First-principles data

| compound | symmetry | case | functional | remark | result |
|---|---|---|---|---|---|
| a-InGaZnO (In:Ga:Zn = 2:1:1) | - | O atom (neighbours Zn at 1.96 Å (which has 4 O), In at 2.19 Å (5 O), In at 2.20 Å (6 O), In at 2.23 Å (6 O); 2.37 Å from the defect) at interstitial H (charge 0; as H on metal; nearest metals Zn at 1.7 Å, In at 2.5 Å, Ga at 2.6 Å, In at 2.7 Å and In at 2.7 Å) | LAK on r2SCAN geometries | a learned potential made the glass; this form is never the stable one in HSE06 | site-projected s spin magnetisation (PAW sphere) 0.005 electrons; p spin population ρp inside the atom's PAW sphere 0.168 electrons |
| carbon | Fd-3m | chlorine interstitial (Cl_i), net charge -1 e | HSE06 (partly with r2SCAN force constants) + T-matrix | not checked against measurements; from a small supercell, whose images affect the defect strongly | resonant frequency of phonon–defect scattering 7.8 THz |
| rutile TiO2 with 1 Mg for Ti and 1 O vacancy in 8 formula units | - | lowest arrangement found, (110) film clamped to the lattice of MoO2, space group P1, the ideal rutile cell's axes a ≤ b | LDA | not checked against measurements; for one orientation of the dopants; the cell is polar, so this may be a frozen ferroelectric's response; undoped rutile TiO2 comes out much too soft; includes local shifts around the defects | ionic contribution to the polarization based on formal charges 13.5 μC/cm2 |
| gas-phase reaction Ru(thd)2(CO)2 → Ru(thd)2(CO) + CO | - | thd: 2,2,6,6-tetramethyl-3,5-heptanedionato | ωB97M-V//PBE0-D3(BJ) | this method missed its lab check | reaction enthalpy for bond cleavage at 298 K 164.4 kJ/mol; Gibbs free energy change of the reaction at 298 K and 1 bar 118 kJ/mol; Gibbs free energy change of the reaction at 500 K and 1 bar 86 kJ/mol; Gibbs free energy change of the reaction at 700 K and 1 bar 54 kJ/mol |
| amorphous SiO2 surface at a coverage of 4.1 OH per nm² | - | C atom (in C5H13O2Si; bonded to 3 H and O; one of 2 alike) of the adsorbed product of the step O-H* + Si(nPr)(OMe)3 → O-Si(nPr)(OMe)2* + MeOH, surface coverage 0.69 nm⁻² | r2SCAN+rVV10 | one small patch, and a learned potential made the glass; the surface is metastable, as it has a lower form; the product may have lower forms | r(C-H) 1.09 Å; r(C-O) 1.43 Å; vertical position with respect to the top non-H surface atom prior to adsorption 2.1 Å |
| gaseous [IrCl(CO)2]2 | - | - | ωB97M-V//PBE0-D3(BJ) | - | spin multiplicity of the ground state 1 |
| bare amorphous InGaZnO4 substrate | - | surface Zn atom (bonded to 3 O, and to Cl of the adsorbate; 1.6 Å below the adsorbate-free surface's top heavy atom) beside intact adsorbed ZnCl2, surface coverage 0.86 nm⁻² | PBEsol ΔSCF on r2SCAN+rVV10 geometries | its lab check passed, but had no case like this; one small patch, and a learned potential made the glass; its calibration, in a metal, may not carry over | Zn 2p3/2 XPS binding energy referred to the vacuum level of the surface before adsorption and calibrated to a single measured peak 1027.63 eV |
| Cu2O(100) with 5.6 bridging OH per nm² (a model of copper's native oxide) | - | full inhibitor layer of aniline (bound by aniline + OH* → C6H6N* + H2O), 1.43 nm² cell, 4.2 molecules per nm² | r2SCAN+rVV10 | - | mean nitrogen-copper bond length to the surface 1.89 Å; mean Bader charge of the largest adsorbed fragment of a molecule -0.51 e; μ_cell(inhibited) − μ_cell(uninhibited), positive for the positive end outward 0.07 e Å |
| TiOF4²⁻ (aq) | - | distorted square-pyramidal geometry, singlet state | B3LYP-D4/C-PCM with no outer waters | - | Ti–F bond distance 1.915 Å; Ti–O(oxo) bond distance 1.675 Å |
| clean (110) facet of W | - | reaction Hf(MeCp)2Me(OMe) → Hf(MeCp)2(OMe)* + Me* (Hf(MeCp)2Me(OMe) = methoxo(methyl)bis(methylcyclopentadienyl)hafnium) at a full inhibitor layer of bis(dimethylamino)dimethylsilane (bound by SiMe2(NMe2)2 → SiC4H12N* + C2H6N*; 1.3 per nm²), in-plane cell area 1.48 nm² | rev-vdW-DF2//r2SCAN+rVV10 | not checked against measurements; an unconfirmed saddle; the inhibitors move aside, over an unknown barrier | ETS relative to the separated reactants 1.60 eV; activation barrier from the adsorbed state 2.28 eV; ΔETS, inhibited minus uninhibited surface, each at its best site 4.14 eV |
| bare AlN(11-20) surface | - | reaction Ge (adatom) + Al (top layer) → Ge (top layer) + Al (adatom) (an adatom's exchange into the top layer), in-plane supercell area 1.07 nm² | RPBE//r2SCAN+rVV10 | not checked against measurements | reaction energy 1.15 eV |
| gas-phase dissociative ionization e⁻ + AlMe(OSiMe3) → AlMe + OSiMe3⁺ (rearranged) + 2 e⁻ | - | - | B2GP-PLYP-D3(BJ)//ωB97X-D3(BJ) | not checked against measurements | thermodynamic threshold energy at 0 K 10.24 eV |
| amorphous In2O3 after uptake of one water molecule (molecular, or dissociative to give two OH) | - | at a site beside a void where it rests at charge 0 as two hydroxyls, with O bonded to In at 2.14 Å, In at 2.21 Å, In at 2.64 Å, and O bonded to In at 2.25 Å, In at 2.29 Å, In at 2.30 Å | HSE06 (relaxed in HSE06) | a learned potential made the glass; not checked against measurements, and a related check on crystals missed; one site in one model; includes a lasting rearrangement of the glass | energy of two hydroxyls relative to the intact molecule -0.85 eV |
| adsorbed PF3 on the Al/Co-terminated (110) surface of CoAl | - | slab cell with a surface area of 0.91 nm² | rev-vdW-DF2 | not checked against measurements; a forced packing, past saturation | coverage-averaged adsorption energy at 6.6/nm², per adsorbate, negative when stable -1.14 eV |
| monoclinic hafnium oxide | - | hydrogen-oxygen pair (H_i–O_i), charge 0, spin 1/2, about C1 symmetry, nucleus: Hf with 7 O at 2.04 to 2.24 Å, 4.32 Å from the atom with the most spin | PBEsol on HSE06 geometries | this charge is never the stable one | spin-up minus spin-down electron count in the atom's Voronoi cell 0.004 electrons |
| gaseous SbH2(NEtMe)⁻ | - | doublet, anion of: (ethylmethylamido)dihydridoantimony | ωB97X-D3(BJ) | the ion is at best metastable | maximum integrated Hirshfeld spin density on one terminal H atom directly bound to the central Sb 0.09; Hirshfeld spin population of the ethylmethylamido group 0.28 |
| gas-phase reaction SnH3Et → SnH2Et + H | - | - | a collision-limit estimate on PBE0-D3(BJ) | not checked against measurements | upper limit of log10 k∞ (k∞ in s⁻¹) at 200 °C -17.0; upper limit of log10 k∞ (k∞ in s⁻¹) at 300 °C -11.1; upper limit of log10 k∞ (k∞ in s⁻¹) at 400 °C -6.9 |
| cobalt monosilicide | P2_13 | free-standing 0.55 nm diameter [110] nanowire, 14 atoms per unit cell, composition Co7Si7 | RPBE on rescaled r2SCAN geometries | not checked against measurements; partly reconstructed from the ideal cut | energy ΔE above the bulk crystalline phase (T = 0 K) 1.088 eV/atom; excess energy per unit nominal surface area at 0 K 2.21 J m-2 |
| oxygen vacancy in TiN(001)/a-SiO2/TiN(001) stack (+1.7 O/nm²) | - | 2.0 Å from the outermost atomic plane of the electrode at interface 1, coordinated by 2 Si and 1 Ti, 8.6×10¹³ cm⁻² | r²SCAN | one site in one model | ΔN_Bader of the electrode due to the defect (positive for electrons gained) 0.04; closest Si-Si approach across the vacancy 2.57 Å |
| gas-phase dissociation Zr(OMe)4(NH3) → Zr(OMe)4 + NH3 | - | - | PBE0-D3(BJ)//ωB97X-D3(BJ) | not checked against measurements | bond dissociation energy at 0 K 0.50 eV |
| F-covered Rh(111) (1.0 F atoms per nm² on the terrace) | - | etch step *RhF + *F → RhF2(g) (the Rh is an adatom, and takes F from the terrace), 0.99 nm² slab cell | r2SCAN+rVV10 | not checked against measurements; a higher saddle may lie on the way; r2SCAN+rVV10's magnetism here may be an artefact | E_act 0.20 eV; reverse barrier height referenced to the adsorbed products 0.57 eV |
| CH2OH* → CHOH* + H* on Mo(111) | - | - | harmonic transition-state theory on r2SCAN+rVV10//rev-vdW-DF2 | the same calculation in rev-vdW-DF2 missed its lab check on barriers | 200 °C forward rate constant, log10(k/s⁻¹) 6.8; 300 °C forward rate constant, log10(k/s⁻¹) 7.9; 400 °C forward rate constant, log10(k/s⁻¹) 8.7; log10 kb (s⁻¹ per site, unit coverages) at 300 °C 6.6 |
| alpha-alumina | R-3c | aluminum-site vacancy (V_Al), M_tot = 3 μ_B at q = 0, M_tot = 2 μ_B at q = -1 | DD-r2SCAN | the spin is unsure | E(0/1−) - E_VBM 2.60 eV; E_CBM - E(0/1−) 7.55 eV |
| molecular N2 interstitial defect in amorphous InZnO (In/Zn = 1/3) | - | next to a cavity, relaxed structure at charge 0: N2 molecule bound to Zn through one N at 2.26 Å, other N not metal-bound, EF at CBM, vs. N2(g) | r²SCAN | a learned potential made the glass; not checked against measurements; without dispersion; one site in one model; includes a lasting rearrangement of the glass | formation energy in charge state 0 1.73 eV |
| rearranged form of fluorinated rutile TiO2(110), with terminal F and bridging F, after replacing 3.5 O per nm² by 2 F each | - | 1.15 nm² slab cell | RPBE//r2SCAN+rVV10 | a rebuilt layer, which a real surface needn't reach; sensitive to the slab's thickness | change in vacuum level on surface modification, aligned to the potential in the slab interior 0.34 eV |
| Co(CH2CHCH2)* + H* -> Co* + CH3CHCH2* on cobalt(0001) | - | - | harmonic transition-state theory on rev-vdW-DF2 | this method missed its lab check on barriers | log10 of the site-normalized forward rate constant in s⁻¹ at unit coverages, 200 °C 1.9; log10 of the site-normalized forward rate constant in s⁻¹ at unit coverages, 300 °C 3.9; log10 of the site-normalized forward rate constant in s⁻¹ at unit coverages, 400 °C 5.3; log10 kb (s⁻¹ per site, unit coverages) at 300 °C 5.9 |
| iridium growth reaction IrF6(gas) + 3/4 Si2H6(gas) → Ir(solid) + 3/2 SiF4(gas) + 9/4 H2(gas) | - | - | ωB97M(2) with measured sublimation enthalpies | the same calculation in ωB97M-V missed its lab check | reaction enthalpy ΔH at T = 298 K -15.21 eV |
| lithium aluminide | Fd-3m | nitrogen interstitial (N_i) | r²SCAN | another form has nearly the same energy | defect relaxation volume (256-site supercell) 12.1 Å^3; d_min(defect–Al) 1.81 Å |
| interstitial H near the GeO2/Ge(001) interface | - | site in a-GeO2 at 1.7 Å from interface no. 1, bound to 1 O in the +1 state and to 1 H in the -1 state | TASK | one site in one model; its rebonding leaves an atom further out short of a bond; the defect moves or rebonds away from this site; the H stays a proton, with its electrons on the stack's own atoms; its depth differs with its charge; the same calculation in HSE06 missed its lab check | U_eff = E(q+1) + E(q−1) − 2E(q) at q = 0 -1.32 eV |
| clean (110) surface of RuAl | - | C atom (bonded to 3 C, and to Ru of the surface) of intact adsorbed Pt(MeCp)Me3, surface coverage 1.00 nm⁻² | r2SCAN ΔSCF on r2SCAN+rVV10 geometries | its lab check passed, but had no case like this; partly dissociated, with a bond stretched by over 18%; at best metastable, as a reacted form is lower | EB(C 1s) (EF = 0, calibrated to one experimental line) 284.18 eV |
| gallium arsenide | F-43m | slip by 1/2[1-10] on (111), shuffle-type slip, both in-plane axes elongated by 2% | LDA on r2SCAN geometries | not checked against measurements | γus (normal relaxation only) 1233 mJ/m² |
| interstitial H in a stack of orthorhombic Hf0.5Zr0.5O2 between TiN(111) electrodes | - | 1.8 Å from the outermost atomic plane of the electrode at interface 2, 6.3×10¹³ cm⁻² | PBEsol | one site in one model; not checked against measurements | defect formation energy at the electrode Fermi level, referenced to H2 molecules -0.74 eV |